DFT results

Q: What does DFT (LDA) give for the C_O defect (next to 1 Ge) in Bi2Ge3O9 (space group P6_3/m) (1 in 18)?
A: The cell spin magnetic moment is 2 Bohr magnetons and the largest local magnetic moment (spin contribution) is 1.334 Bohr magnetons.

Q: What does AM05 give for Sr3Cu2In4 (space group C2/m) (remark: doubtful: it includes the strain energy of another functional's geometry)?
A: The E_f is -0.30 eV/atom.

Task: estimate the HISS result for Li substituting for Ge in Ge2N2O (space group Cm) (1 in 12) (remark: doubtful).
Answer: calculated widest DOS gap near the Fermi level EF 2.848 eV

Task: estimate the DFT-r2SCAN result for the neutral H_i defect in Ti2Si3C5 (space group Imm2) (50-atom cell, from the pure elements).
Answer: E_f 0.63 eV

Q: What does AM05 give for ScInGaAl2N5 (space group C222_1)?
A: The calculated energy band gap is 2.35 eV.

Q: What does r²SCAN+D3(BJ) give for the (100) surface of RbLiBr2 (space group Immm) (8.5 Å film)?
A: The surface formation energy is 0.33 J m⁻².

Task: estimate the DFT-PBEsol result for the (0001) alpha-Ga2O3 surface (4.5 Å film).
Answer: surface formation energy 1.19 J m⁻²

Task: estimate the DFT-r2SCAN result for ordered Cd0.6Zn0.4Te (space group Cm).
Answer: harmonic average of the effective mass of holes over crystal directions 0.237 m_e, Hill-averaged shear modulus GH 17.54 GPa, Young's modulus E in the Hill approximation 46.39 GPa, polycrystalline Poisson's ratio ν (Hill average) 0.322, longitudinal sound speed in the polycrystalline material 3.437 km/s and transverse wave speed cT in a polycrystalline solid 1.760 km/s

Task: estimate the TASK result for the Re_Si defect in zinc-blende Si0.5Ge0.5 (1 in 27).
Answer: cell spin magnetic moment 1 Bohr magnetons and largest local magnetic moment (spin contribution) 0.817 Bohr magnetons

Task: estimate the r²SCAN+rVV10 result for the (001) intermetallic Y3Co surface (space group Pnma) (15.4 Å film) (remark: doubtful: it includes the strain energy of another functional's geometry).
Answer: surface formation energy 1.33 J m⁻²

Q: What does vdW-DF-C09 give for the P_Se defect (site 3 of 5) in ordered WSe1.25Te0.75 (space group P3m1) (6.67% P) (remark: doubtful)?
A: The cell spin magnetic moment is 0.440 Bohr magnetons and the largest local magnetic moment (spin contribution) is 0.140 Bohr magnetons.

Task: estimate the DFT-HSE06 result for the Zn_Ni defect in intermetallic SrNi4Cu8 (space group C2/m) (1 in 8).
Answer: DOS near EF (about ±0.4 eV) 0.326 states/eV per atom

Q: What does DFT-r2SCAN give for the cadmium bismuth oxide CdBiO3 (space group R3)?
A: The Hill-averaged shear modulus GH is 38.46 GPa, the Young's modulus E in the Hill approximation is 104.0 GPa, the stiffness matrix element C11 is 207.8 GPa, the stiffness matrix element C12 is 125.2 GPa, the stiffness matrix element C13 is 77.81 GPa and the stiffness matrix element C33 is 128.7 GPa.

Task: estimate the DFT-r2SCAN result for the lutetium bismuth oxide LuBiO4 (space group P2/c).
Answer: smallest interatomic separation 2.036 Å

Task: estimate the mBEEF result for a (10-11) film of MgPd6Ga8 (about 12 Å thick (on the ordered crystal's own axes), with Sn for the outermost Ga).
Answer: workfunction 4.66 eV

Q: What does DFT-HSE06 give for the Au_Pt defect in L11 PtCu (space group R-3m) (1 in 16)?
A: The DOS near EF (about ±0.4 eV) is 0.339 states/eV per atom.

Q: What does DFT-r2SCAN give for Mg substituting for Ag in Ag2SnSSe2 (space group Cm) (1 in 12)?
A: The unit-cell edge length a is 7.334 Å, the unit-cell parameter b is 12.57 Å, the c lattice constant is 6.949 Å, the average of the 4 shortest interatomic distances from the doping site is 2.573 Å and the relative change in mean atomic volume is 0.346 %.

Task: estimate the DFT-r2SCAN result for P substituting for O (6-fold site) in La2CuO4 (space group Cmce) (1 in 16).
Answer: unit-cell edge length a 5.106 Å, unit-cell parameter b 13.41 Å, c lattice constant 5.986 Å, average of the 2 shortest interatomic distances from the doping site 1.960 Å and relative change in mean atomic volume 7.508 %

Q: What does PBEsol+DMFT give for intermetallic Mn14FeCo (space group P4/mmm)?
A: The maximum dynamically screened moment of a d shell in the paramagnetic state is 0.684 Bohr magnetons and the highest instantaneous on-site magnetic moment of the d electrons is 2.147 Bohr magnetons.

Task: estimate the MACE-MPA-0 (machine-learned potential) result for MoSi2-type Au2Al (space group I4/mmm).
Answer: average volume per atom 16.9 Å³ per atom

Q: What does DFT-PBEsol give for the neutral H_i defect in intermetallic Sc3RhPd2Ga3 (space group P-62m) (27-atom cell, from the pure elements)?
A: The E_f is -0.08 eV.

Q: What does SevenNet-l3i5 (machine-learned potential) give for intermetallic MnIr4 (space group I4/m) (remark: not the ground state)?
A: The K0 is 308 GPa.

Task: estimate the SCAN+rVV10 result for the neutral Sc_Sn defect in Sc3SnCN (space group P-3m1) (36-atom cell, from the pure elements) (remark: doubtful: it includes the strain energy of another functional's geometry).
Answer: E_f 1.34 eV

Q: What does DFT-HSE06 give for the (100) facet of iron niobium germanide FeNbGe2 (space group P4/nmm) (5.4 Å film)?
A: The calculated energy band gap is 0.00 eV.

Task: estimate the DFT-r2SCAN result for Si substituting for As (site 1 of 4) in In5GaAs4Sb2 (space group P3m1) (1 in 12).
Answer: unit-cell edge length a 4.362 Å, c lattice constant 21.57 Å, average of the 4 shortest interatomic distances from the doping site 2.578 Å and relative change in mean atomic volume -0.404 %

Q: What does PET-OMat-S (machine-learned potential) give for the neutral He_i defect in intermetallic MgIn4Ga4 (space group I4/mmm) (27-atom cell, from the pure elements) (remark: doubtful: it relaxed to a cell whose proportions differ from the given one's by over 8%)?
A: The E_f is 1.76 eV.

Q: What does r²SCAN+SOC give for the (11-20) intermetallic BaPdZnAl surface (space group R3m) (6.5 Å film)?
A: The DOS near EF (about ±0.2 eV) is 0.431 states/eV per atom.

Task: estimate the DFT-PBEsol result for the niobium rhodium arsenide NbRhAs (space group Pnma).
Answer: DOS near EF (about ±0.4 eV) 0.687 states/eV per atom, Hill-averaged shear modulus GH 76.59 GPa, Young's modulus E in the Hill approximation 206.6 GPa, highest Γ-point phonon frequency of the simulation cell 279.4 cm^-1, polycrystalline Poisson's ratio ν (Hill average) 0.349 and longitudinal sound speed in the polycrystalline material 5.764 km/s

Task: estimate the MS0 result for the (100) surface of ScZr2Ni2 (space group P4/mbm) (3.6 Å film).
Answer: DOS near EF (about ±0.2 eV) 1.121 states/eV per atom

Q: What does DFT-r2SCAN give for Te substituting for Ta in Ta2O5 (space group Cmmm) (12.5% Te) (remark: doubtful)?
A: The cell spin magnetic moment is 0.333 Bohr magnetons and the largest local magnetic moment (spin contribution) is 0.055 Bohr magnetons.

Q: What does DFT-HSE06 give for a (110) slab of Al2SbBi (about 9 Å thick, with P for the outermost Bi)?
A: The calculated Eg^dir is 1.460 eV.

Q: What does PET-OMAD-S (machine-learned potential) give for a neutral Al vacancy (site 2 of 2) in Ga6Al2P5Sb3 (space group R3m) (48-atom cell, from the pure elements)?
A: The E_f is 1.38 eV.